Simulation summary

With r²SCAN, we obtain for PtAs (P63/mmc, #194) a volume of 17.8 Å³ per atom. With r²SCAN, we obtain for CoOs3 (P63/mmc) a volume of 13.1 Å³ per atom. Calculations on CrRb2S3 (C2/c, #15) with r²SCAN+rVV10 yield a volume of 27.0 Å³ per atom. With r²SCAN, we obtain for ThCu3 (Cmcm) a volume of 16.9 Å³ per atom. With HSE, we obtain for Cs24Cr7O25(SO3) (P1) a volume of 24.2 Å³ per atom. With r²SCAN+rVV10, we obtain for Ba4Si2Te5Se3 (P1, #1) a volume of 34.4 Å³ per atom. Calculations on ordered AcHg0.5Cd0.5 (Fm-3m, #225) with r²SCAN yield a volume of 33.2 Å³ per atom. With r²SCAN, we obtain for ZrYN2 (R-3m, #166) a volume of 13.2 Å³ per atom.